| crystal | space group | functional | result |
|---|---|---|---|
| Cs4Y3UTe8 | R-3m | r2SCAN+rVV10 | electron DOS mass mde 0.67 m0; conduction band effective density of states Nc at room temperature 1.4e+19 per cm³; CB1–CB2 separation within the CBM spin channel 0.00 eV; energy distance to the bottom of the conduction band of opposite spin 0.09 eV; hole effective mass mp* 8.2 m0; m*_DOS,h 3.4 m0 |
| orthorhombic Y2(CN2)NBr | Cmmm | r2SCAN | electron DOS mass mde 0.73 m0; conduction band effective density of states Nc at room temperature 1.6e+19 per cm³; energy distance from the lowest conduction band to the next 0.90 eV; hole effective mass mp* 1.5 m0; m*_DOS,h 1.8 m0; effective DOS Nv (T = 300 K) 6.2e+19 per cm³ |
| trigonal Na2MnCrF7 | P3_121 | r2SCAN+U | electron DOS mass mde 7.7 m0; conduction band effective density of states Nc at room temperature 5.3e+20 per cm³; CB1–CB2 separation within the CBM spin channel 0.00 eV; energy distance to the bottom of the conduction band of opposite spin 0.17 eV; hole effective mass mp* 46 m0; m*_DOS,h 15 m0 |
| tetragonal Hg2SnSe4 | I-4 | r2SCAN+rVV10 | electron DOS mass mde 0.080 m0; conduction band effective density of states Nc at room temperature 5.7e+17 per cm³; energy distance from the lowest conduction band to the next 1.83 eV; hole effective mass mp* 0.61 m0; m*_DOS,h 1.3 m0; effective DOS Nv (T = 300 K) 3.9e+19 per cm³ |
| tetragonal FrK2CoO2 | I4/mmm | r2SCAN | electron DOS mass mde 3.0 m0; conduction band effective density of states Nc at room temperature 1.3e+20 per cm³; CB1–CB2 separation within the CBM spin channel 0.51 eV; hole effective mass mp* 8.7 m0; m*_DOS,h 15 m0; effective DOS Nv (T = 300 K) 1.4e+21 per cm³ |
| tetragonal LiTl2SbS4 | I-4 | r2SCAN+rVV10 | electron DOS mass mde 1.9 m0; conduction band effective density of states Nc at room temperature 6.8e+19 per cm³; energy distance from the lowest conduction band to the next 0.98 eV; hole effective mass mp* 0.77 m0; m*_DOS,h 1.1 m0; effective DOS Nv (T = 300 K) 3.1e+19 per cm³ |
| RbH2PO3 | P21/c | r2SCAN | electron DOS mass mde 4.6 m0; conduction band effective density of states Nc at room temperature 2.5e+20 per cm³; energy distance from the lowest conduction band to the next 0.00 eV; hole effective mass mp* 20 m0; m*_DOS,h 17 m0; effective DOS Nv (T = 300 K) 1.8e+21 per cm³ |
| orthorhombic TlErF4 | Cmcm | r2SCAN | electron DOS mass mde 0.63 m0; conduction band effective density of states Nc at room temperature 1.2e+19 per cm³; energy distance from the lowest conduction band to the next 1.25 eV; hole effective mass mp* 6.0 m0; m*_DOS,h 13 m0; effective DOS Nv (T = 300 K) 1.2e+21 per cm³ |
| tetragonal CsAcF4 | P4/mmm | r2SCAN | electron DOS mass mde 0.55 m0; conduction band effective density of states Nc at room temperature 1e+19 per cm³; energy distance from the lowest conduction band to the next 1.27 eV; hole effective mass mp* 5.4 m0; m*_DOS,h 7.2 m0; effective DOS Nv (T = 300 K) 4.9e+20 per cm³ |
| monoclinic C16H10N4O5 | C2/c | r2SCAN+rVV10 | electron DOS mass mde 4.2 m0; conduction band effective density of states Nc at room temperature 2.1e+20 per cm³; energy distance from the lowest conduction band to the next 0.01 eV; hole effective mass mp* 3.5 m0; m*_DOS,h 3.5 m0; effective DOS Nv (T = 300 K) 1.7e+20 per cm³ |
| rhombohedral Rb3Sc3HfSe8 | R-3m | r2SCAN+rVV10 | electron DOS mass mde 0.71 m0; conduction band effective density of states Nc at room temperature 1.5e+19 per cm³; energy distance from the lowest conduction band to the next 0.14 eV; hole effective mass mp* 0.57 m0; m*_DOS,h 1.5 m0; effective DOS Nv (T = 300 K) 4.7e+19 per cm³ |
| monoclinic Li3SmY2Se6 | C2/m | r2SCAN | electron DOS mass mde 1.2 m0; conduction band effective density of states Nc at room temperature 3.2e+19 per cm³; energy distance from the lowest conduction band to the next 0.53 eV; hole effective mass mp* 0.77 m0; m*_DOS,h 2.0 m0; effective DOS Nv (T = 300 K) 7e+19 per cm³ |